With r²SCAN, we obtain for Zn on Al's site next to Zr on Al's site in alpha-Al2O3 in R-3c (in its lowest form at each charge) (remark: not checked against measurements) a relaxation volume in charge state 0 of 16.0 Å³, a rate of change of formation energy with (001) in-plane biaxial tensile strain at charge 0 of -458 meV/% and a formation energy change per unit tensile strain under [100] uniaxial stress, defect charge 0 of -162 meV/%.
With DD-r2SCAN, we obtain for the $\mathrm{F_{C}}$-$\mathrm{Si_{C}}$ complex in 4H-SiC (charge-state-specific ground-state geometry) (remark: not checked against measurements) a relaxation volume (charge state +1, electron reservoir at the VBM) of 18.4 Å³, a relaxation volume for q = +1, E$_F$ at the CBM of 18.9 Å³, a slope of defect formation energy vs. (001) biaxial tensile strain, charge state +1, Fermi level at VBM of -454 meV/%, a dE_f/dε for uniaxial stress ∥ [100] (ε > 0 in tension, q = +1, E$_F$ = E$_{VBM}$, min. over orientations) of -286 meV/% and a formation energy change per unit tensile strain under [100] uniaxial stress, highest value over orientations, q = +1, E$_F$ at the valence band maximum of -4 meV/%.